DFT results

adsorbate reaction SiF* + H* ⟶ HF* + Si* on the (100) surface of iridium by harmonic transition-state theory on rev-vdW-DF2 (remark: this method missed its lab check on barriers) => log10 of the forward rate constant in s⁻¹ at 200 °C, per site at unit coverages -10.8, log10 of the forward rate constant in s⁻¹ at 300 °C, per site at unit coverages -6.6, log10 of the forward rate constant in s⁻¹ at 400 °C, per site at unit coverages -3.7, log10 of the site-normalized backward rate constant in s⁻¹ at unit coverages, 300 °C 10.0
*CH3N(CH3)CH2CHNCH3 → *CH3N(CH3)CH2CHNCH2 + *H on NiAl(100) (Al-terminated) by harmonic transition-state theory on RPBE//rev-vdW-DF2 => log10 of the forward rate coefficient in s⁻¹ at 200 °C 7.0, log10 of the forward rate coefficient in s⁻¹ at 300 °C 8.1, log10 of the forward rate coefficient in s⁻¹ at 400 °C 8.8, log10 of the site-normalized backward rate constant in s⁻¹ at unit coverages, 300 °C 6.6, log10 of the reactive uptake coefficient per gas-surface collision at T = 300 °C 0.0